Calculated properties

compound	case	functional	remark	ETS relative to separated reactants [eV]	Ea,rev [eV]
hydroxylated (101) surface of α-cristobalite SiO2, 4.9 OH nm⁻², all single silanols	reaction O-Zr(C5H5)(NMe2)2* + O3 → O-Zr(C5H5)(NMe2)(NMeCH2-OOOH)* (oxidant's insertion; following O-H* + ZrCp(NMe2)3 → O-Zr(C5H5)(NMe2)2* + HNMe2; the grafted Zr is bonded to one O of the surface), 1.63 nm² cell	r²SCAN+rVV10	not checked against measurements; a lower path may exist; one determinant describes ozone poorly	-0.60	1.60